Calculations on the recoil ejection of MoH from the surface of clean Mo(110) + 7.2 H/nm² (outward-normal kick to the whole MoH group incl. shared ligands, 10 Mo-Mo, 1 Mo-H and 2 H-Mo bonds to the surface, Mo 1.11 Å below the highest atom, 0.84 nm² cell, 0 K) with r2SCAN meta-GGA yield a pre-recoil average Bader net charge of the hydrogen atoms bonded to it of -0.43 e and a pre-recoil average Bader net charge of the molybdenum atoms bonded to it of 0.11 e.